[transition-state theory on RPBE with r2SCAN+rVV10's prefactor] individual iridium atom adsorbed on the (100) surface of copper under an equibiaxial compressive strain of 3% (remark: not checked against measurements; the prefactor is assumed, and may be tenfold off): per-path rate constant for adatom exchange with a surface atom at 25 °C = 4.3 s⁻¹, per-path rate constant for adatom exchange with a surface atom at 100 °C = 1000 s⁻¹, per-path rate constant for adatom exchange with a surface atom at 250 °C = 530000 s⁻¹, per-path rate constant for adatom exchange with a surface atom at 400 °C = 1.7e+07 s⁻¹